DFT results

crystal  symmetry  system  theory  result
Ga2CdSiP4  I-42m, No. 121  -  r2SCAN  energy of formation -0.40 eV/atom
NbScC2  R-3m, No. 166  -  r2SCAN with the coupling to phonons  Sommerfeld coefficient γ in r2SCAN 1.59 mJ/(mol K²)
Sn2Au2TiCa  I-42d, No. 122  (001) slab  r2SCAN  surface energy 1.18 J/m2
AuCs3Si4  Pmmn, No. 59  -  HSE06  calculated least direct gap 1.46 eV; calculated band gap with spin-orbit coupling 1.23 eV; density 4.11 g/cm³; energy above competing phases -33 meV/atom
InGe3P  Imm2, No. 44  -  r2SCAN+rVV10  volume 23.8 Å³/atom
MnCaSiS4  P21, No. 4  -  r2SCAN  energy of formation -1.33 eV/atom
CoTiB  P-62m, No. 189  -  r2SCAN  shear modulus 180 GPa; Young's modulus 435 GPa
KSbO3-type Os3Bi3O11  -  -  r2SCAN  density 11.15 g/cm³; energy above competing phases -11 meV/atom; cohesive energy 4.90 eV/atom; states at Fermi level 0.22 per eV per atom
VO4B  R3m, No. 160  -  r2SCAN+U  density 2.15 g/cm³; energy above competing phases 72 meV/atom
Be5Te4S  I-4, No. 82  carriers: holes  PBEsol, with HSE06's band energies  acoustic phonons' share of the holes' resistance, to the nearest 5% 20 %; holes' density-of-states mass on HSE06's bands 0.52 mₑ
VAg2LiS4  Pmn21, No. 31  -  r2SCAN  shear modulus 11 GPa; Young's modulus 30 GPa
PbCs2Ge  P-42c, No. 112  (110) slab  r2SCAN  surface energy 0.20 J/m2
ScTe  P4/nmm, No. 129  spin-orbit: if heavy  Eliashberg theory (on r2SCAN's linear response, with PBEsol's spin-orbit correction)  superconducting temperature by isotropic Eliashberg theory in r2SCAN, with any correction for spin-orbit coupling 2.9 K; superconducting temperature by anisotropic Eliashberg theory in r2SCAN, with any correction for spin-orbit coupling 3.3 K; electron-phonon coupling λ 0.75; logarithmic mean energy of the phonons that couple in r2SCAN, with any correction for spin-orbit coupling 8.9 meV; Sommerfeld coefficient γ in r2SCAN, with any correction for spin-orbit coupling 5.36 mJ/(mol K²); London penetration depth without defects in r2SCAN, with any correction for spin-orbit coupling 78 nm
Cu2InBSe4  I-4  -  strained cells' levels (r2SCAN, without spin-orbit coupling)  holes' deformation potential 1.6 eV
Bi7Te  R-3m, No. 166  -  r2SCAN+rVV10, from the optical spectrum  plasma energy of the free electrons 2.69 eV
Al4CuSc  P4/mmm, No. 123  (113) slab  r2SCAN  surface energy 1.45 J/m2
Sn2GaGe2  I-4, No. 82  -  r2SCAN+rVV10  volume 27.2 Å³/atom
Sc2PS  R-3m, No. 166  -  r2SCAN  net moment 0.00 μB/atom
Sn3BiTe2  P-3m1, No. 164  (10-12) slab  r2SCAN+rVV10  work function 4.22 eV
SiAs2Se4  Pccm, No. 49  -  rev-vdW-DF2  net moment 0.00 μB/atom
Al3Ga4Sr3Ge16  P-43n, No. 218  -  r2SCAN  density 4.83 g/cm³; energy above competing phases 80 meV/atom; cohesive energy 3.64 eV/atom; states at Fermi level 0.28 per eV per atom
PtGeS  Pca21, No. 29  -  HSE06  calculated band gap 1.42 eV
TaCuSi  Pnma  (101) surface  r2SCAN  surface energy 2.32 J/m2
cubic pyrochlore Ti2Bi2O7  -  -  an optimally tuned hybrid (PBE-based)  tuned share of exact exchange at short range 18.7 %; spread of the Wannier function that it's tuned on 1.71 Å²